{"formula": "trigonal ScSiTe3", "sg": "#162", "case": "sheet, 1L", "xc": "DFT-LDA", "remark": "doubtful: it includes the strain energy of another functional's geometry", "E_form [eV per atom]": -0.61}
{"formula": "tetragonal LiYS2", "sg": "#141", "xc": "r²SCAN", "E_form [eV per atom]": -2.15}
{"formula": "orthorhombic Ru2Ni3Al5", "sg": "#65", "xc": "revTPSS", "remark": "doubtful: it includes the strain energy of another functional's geometry", "E_form [eV per atom]": -0.67}
{"formula": "cubic Ce2SO3", "sg": "#224", "xc": "HSE", "E_form [eV per atom]": -2.85}
{"formula": "cubic ZrCu2Zn", "sg": "#225", "xc": "r²SCAN", "E_form [eV per atom]": -0.25}
{"formula": "monoclinic NbTi2Se6", "sg": "#12", "xc": "SevenNet-0 (machine-learned potential)", "remark": "doubtful: it includes the strain energy of another functional's geometry", "E_form [eV per atom]": -1.02}
{"formula": "rhombohedral La4Cs4Se3STe4", "sg": "#160", "xc": "PET-OMAD-S (machine-learned potential)", "E_form [eV per atom]": -1.54}
{"formula": "triclinic Al4B2N2AsP3", "sg": "#1", "xc": "HSE", "E_form [eV per atom]": -0.61}
{"formula": "trigonal Ga7AlP4As4", "sg": "#156", "xc": "MACE-MPA-0+D3(BJ) (machine-learned potential)", "E_form [eV per atom]": -0.37}
{"formula": "monoclinic WMoSTe3", "sg": "#11", "xc": "r²SCAN+rVV10", "E_form [eV per atom]": -0.36}
{"formula": "monoclinic FePtCo2Mn8", "sg": "#6", "xc": "HSE", "remark": "doubtful: the cell isn't fully relaxed", "E_form [eV per atom]": -0.05}
{"formula": "trigonal BaCa2RuFe2O9", "sg": "#156", "xc": "HSE", "remark": "doubtful: it includes the strain energy of another functional's geometry", "E_form [eV per atom]": -1.98}
{"formula": "monoclinic TaMo2Si6", "sg": "#12", "xc": "BEEF-vdW", "remark": "doubtful: it includes the strain energy of another functional's geometry", "E_form [eV per atom]": -0.42}
{"formula": "orthorhombic Ru3WNi2Cu2Al8", "sg": "#69", "xc": "HSE", "remark": "doubtful: it includes the strain energy of another functional's geometry", "E_form [eV per atom]": -0.52}
{"formula": "Ti6O", "sg": "Cmmm", "xc": "GGA-PBEsol", "E_form [eV per atom]": -0.86}
{"formula": "monoclinic Sc2GaAlN4", "sg": "#12", "xc": "GGA-PBEsol", "E_form [eV per atom]": -1.35}